DFT results

CH₃CH₂OH* + I* → CH₃CH₂O* + HI* on Mo(110) by rev-vdW-DF2 (remark: this method missed its lab check) -> activation barrier with respect to the separately adsorbed reactants 1.21 eV
reaction Ru(EtCp)(dmpd)* + O* → Ru(dmpd)* + cyclo[C(CH2CH3)(O)CHCHCHCH]* on Ru(10-15), dmpd: 2,4-dimethylpentadienyl by r2SCAN+rVV10//rev-vdW-DF2 (remark: the same calculation in rev-vdW-DF2 missed its lab check; the saddle is only one stage's, and another may be higher; a lower path, on which other bonds change too, may exist; the barrier may be far too high, as the path may not begin at the reactant's lowest pose; DFT didn't follow the whole path) -> activation barrier with respect to the separately adsorbed reactants 2.92 eV
reaction between adsorbed Ir(acac)3 and one O adatom that leaves Ir(CH₃C(O)CC(CH₃)O)(acac)2 and OH bound to Ir(211), acac: acetylacetonate by rev-vdW-DF2 (remark: this method missed its lab check) -> activation barrier with respect to the separately adsorbed reactants 1.22 eV
CHCHCHCHCO* + O* → CCHCHCHCO* + OH* on Co(0001) by RPBE//rev-vdW-DF2 -> activation barrier with respect to the separately adsorbed reactants 1.15 eV
the reaction TiBr4* + SiH3* → TiBr3* + SiH3Br* on Si-terminated C49-TiSi2(021) (axes a < c < b) by RPBE//rev-vdW-DF2 (remark: the barrier may be too low, as DFT didn't follow the whole path; a lower minimum lies just before the saddle; DFT didn't follow the whole path) -> activation barrier with respect to the separately adsorbed reactants 1.15 eV
reaction Mo(N(CH3)2)2* + H* → Mo(N(CH3)2)* + HN(CH3)2* on Si-terminated Mo5Si3(110) by r2SCAN+rVV10//rev-vdW-DF2 (remark: the same calculation in rev-vdW-DF2 missed its lab check; the saddle is only one stage's, and another may be higher; DFT didn't follow the whole path) -> activation barrier with respect to the separately adsorbed reactants 1.17 eV
the reaction Rh(acac)3* + H* → Rh(acac)2* + Hacac* on Rh(111) precovered with 5.1 H per nm², 1.57 nm² cell, Hacac: acetylacetone (enol), acac: acetylacetonate by rev-vdW-DF2 (remark: this method missed its lab check on clean surfaces' barriers; the barrier may be too low, as DFT didn't follow the whole path; DFT didn't follow the whole path) -> activation barrier with respect to the separately adsorbed reactants 1.48 eV
reaction of adsorbed WF₆ with adsorbed H to form adsorbed WF₅ and adsorbed HF on the Si-terminated (112) surface of WSi₂ in the tetragonal structure by rev-vdW-DF2 (remark: this method missed its lab check; only an estimate, as no saddle converged; further bonds break past the saddle) -> activation barrier with respect to the separately adsorbed reactants 1.48 eV
reaction Si2H6* + I* → SiH3SiH2* + HI* on Si-terminated TaSi2(10-12) precovered with 6.5 I per nm², 1.53 nm² cell by RPBE//rev-vdW-DF2 (remark: the surface itself rearranges; an adsorbed state may be short-lived; the barrier may be too high, as the path starts above the reactants' lowest state; the layer rearranges into a higher form than its reference, and a lower one may exist; the search may have missed a lower arrangement of the layer; only an estimate, as no saddle converged) -> activation barrier with respect to the separately adsorbed reactants 3.36 eV, reverse activation barrier from the separately adsorbed products 2.46 eV
reaction Al(N(CH3)2)3* + Ti(N(CH3)2)2Cl2* → Al(N(CH3)2)3Cl* + Ti(N(CH3)2)2Cl* on Al-terminated Al3Ti(110) by optB88-vdW//rev-vdW-DF2 (remark: the same calculation in rev-vdW-DF2 missed its lab check; close to its periodic image, so may depend on the cell's size; a much lower path may exist) -> activation barrier with respect to the separately adsorbed reactants 1.37 eV
reaction SiCH3* + H* → CH4* + Si* on Si-terminated hexagonal MoSi2(10-11) by RPBE//rev-vdW-DF2 -> activation barrier with respect to the separately adsorbed reactants 2.09 eV
step in which adsorbed RhF₂ and adsorbed H react to give adsorbed RhF and adsorbed HF on Al/Rh-terminated RhAl(110) by rev-vdW-DF2 (remark: this method missed its lab check; only an estimate, as no saddle converged; further bonds break past the saddle) -> activation barrier with respect to the separately adsorbed reactants 1.45 eV
Ta(CH₃)₃Cl₂ + Al(CH₃)₃ → Al(CH₃)₃Cl + Ta(CH₃)₃Cl reaction with all species adsorbed on Al-terminated Al₃Ta(110) by r2SCAN+rVV10//rev-vdW-DF2 (remark: the same calculation in rev-vdW-DF2 missed its lab check; an adsorbed state has a lower form, perhaps behind a barrier; DFT didn't follow the whole path) -> activation barrier with respect to the separately adsorbed reactants 0.38 eV
reaction H2O* + O* → 2 OH* on Sc/Si-terminated ScSi(010) (axes c < a < b) by rev-vdW-DF2 (remark: this method missed its lab check; the program warned about an electronic state; a lower minimum lies just before the saddle; the top lies below the separated reactants or products) -> activation barrier with respect to the separately adsorbed reactants -0.23 eV
the reaction RhCl(CO)2* + SiCl3* → Rh(CO)2* + SiCl4* on Si-terminated MnP-type RhSi(011) (axes b < a < c) by rev-vdW-DF2 (remark: this method missed its lab check; the path may rise further; only an estimate, as no saddle converged; the top lies below the separated reactants or products) -> activation barrier with respect to the separately adsorbed reactants 0.56 eV
the reaction TiCpCl3* + Al(CH3)3* → Al(CH3)3Cl* + TiCpCl2* on Al-terminated γ-TiAl(110) by RPBE//rev-vdW-DF2 (remark: may include the slab's own magnetism; only an estimate, as no saddle converged) -> activation barrier with respect to the separately adsorbed reactants 0.87 eV
the reaction ScCp2Cl* + Al(CH3)2Cl* → ScCp2* + Al(CH3)2Cl2* on Al/Sc-terminated Al3Sc(111) by optB88-vdW//rev-vdW-DF2 (remark: the same calculation in rev-vdW-DF2 missed its lab check; the path may rise further; only an estimate, as no saddle converged; further bonds break past the saddle; the top lies below the separated reactants or products) -> activation barrier with respect to the separately adsorbed reactants 0.38 eV
reaction Cu(iPr-amd)* + O* → Cu(CH3CH(CH3)NC(CH3)NC(CH3)CH3)* + OH* on Cu(111), iPr-amd: N,N'-diisopropylacetamidinate by RPBE//rev-vdW-DF2 -> activation barrier with respect to the separately adsorbed reactants 0.41 eV
CH₃C(C)CH₂* + O* → CH₃C(C)CH* + OH* on W(110) by r2SCAN+rVV10//rev-vdW-DF2 (remark: the same calculation in rev-vdW-DF2 missed its lab check) -> activation barrier with respect to the separately adsorbed reactants 1.32 eV
reaction Ni(CH2CHCH2)(Cp)* + H* → Ni(Cp)* + CH3CHCH2* on Si-terminated NiSi2(111) by optB88-vdW//rev-vdW-DF2 (remark: the same calculation in rev-vdW-DF2 missed its lab check; only an estimate, as no saddle converged) -> activation barrier with respect to the separately adsorbed reactants 1.39 eV
step NH₃* + F* → NH₂* + HF* on RuAl(100) with Al termination by optB88-vdW//rev-vdW-DF2 (remark: the same calculation in rev-vdW-DF2 missed its lab check; a lower minimum lies just before the saddle) -> activation barrier with respect to the separately adsorbed reactants 1.77 eV
the reaction Mo(N(CH3)2)* + H* → Mo* + HN(CH3)2* on Mo/N-terminated β-Mo2N(001) by RPBE//rev-vdW-DF2 (remark: the saddle is only one stage's, and another may be higher; DFT didn't follow the whole path) -> activation barrier with respect to the separately adsorbed reactants 1.07 eV
the reaction Co(Me-amd)* + H* → Co* + HMe-amd* on Co/Si-terminated CoSi(100), HMe-amd: N,N'-dimethylacetamidine, Me-amd: N,N'-dimethylacetamidinate by optB88-vdW//rev-vdW-DF2 (remark: the same calculation in rev-vdW-DF2 missed its lab check; the saddle is only one stage's, and another may be higher; DFT didn't follow the whole path) -> activation barrier with respect to the separately adsorbed reactants 1.72 eV
reaction Co(acac)* + H* → Co* + Hacac* on Si-terminated CoSi2(111), Hacac: acetylacetone (enol), acac: acetylacetonate by r2SCAN+rVV10//rev-vdW-DF2 (remark: the same calculation in rev-vdW-DF2 missed its lab check) -> activation barrier with respect to the separately adsorbed reactants 1.01 eV
reaction Ru(acac)* + H* → Ru* + Hacac* on Ru/Si-terminated CsCl-type RuSi(110), Hacac: acetylacetone (enol), acac: acetylacetonate by rev-vdW-DF2 (remark: this method missed its lab check; only an estimate, as no saddle converged) -> activation barrier with respect to the separately adsorbed reactants 1.61 eV
step in which adsorbed H₂O and adsorbed Cl react to give adsorbed HCl and adsorbed OH on Al/Co-terminated CoAl(110) by optB88-vdW//rev-vdW-DF2 (remark: the same calculation in rev-vdW-DF2 missed its lab check) -> activation barrier with respect to the separately adsorbed reactants 0.97 eV
AlCl₂ + CuCl → AlCl₃ + Cu reaction with all species adsorbed on Al-terminated θ-CuAl₂(001) by RPBE//rev-vdW-DF2 -> activation barrier with respect to the separately adsorbed reactants 0.46 eV
step SiH₄* + I* → SiH₃* + HI* on Mo₃Si(110) with Si termination by rev-vdW-DF2 (remark: this method missed its lab check) -> activation barrier with respect to the separately adsorbed reactants 1.64 eV
reaction Ni(CH2CHCH2)(Cp)* + H* → Ni(Cp)* + CH3CHCH2* on Ni-terminated δ-Ni2Si(100) (axes b < a < c) by RPBE//rev-vdW-DF2 (remark: only an estimate, as no saddle converged) -> activation barrier with respect to the separately adsorbed reactants 0.72 eV
reaction Ir(EtCp)(cod)* + H* → Ir(cod)* + EtCpH* on Al/Ir-terminated IrAl(110), EtCpH: 1-ethylcyclopentadiene, cod: 1,5-cyclooctadiene by rev-vdW-DF2 (remark: this method missed its lab check; the path may rise further; a lower path, on which other bonds change too, may exist; only an estimate, as no saddle converged) -> activation barrier with respect to the separately adsorbed reactants 1.74 eV
the reaction CH3* + O* → CH2* + OH* on Ni(111) by RPBE//rev-vdW-DF2 -> activation barrier with respect to the separately adsorbed reactants 1.34 eV